Computed values

compound; case; method; isotropic ¹³C hyperfine coupling a [MHz]; axial ¹³C hyperfine coupling b (A∥ = a + 2b) [MHz]; net spin on the atom (in its Voronoi cell) [electrons]
4H-SiC; Ti_i, 4H polytype, charge +3, spin 1/2, about Cs symmetry, nucleus: C with 4 Si at 1.91 to 2.13 Å and 1 Ti at 1.96 Å, 1.96 Å from the atom with the most spin; DD-PBE0 on HSE06 geometries; -4.27; -2.07; 0.021